First-principles data

[r2SCAN+rVV10] K2HgSiSe4 [I-42m]: formation enthalpy = -0.91 eV/atom
[r2SCAN+U] CrSbO4 (chromium antimonate) [I4_1md, #109]: formation enthalpy = -2.00 eV/atom